| compound | space group | functional | formation enthalpy [eV/atom] |
|---|---|---|---|
| praseodymium aluminum germanide PrAlGe | I4₁md | r²SCAN | -0.79 |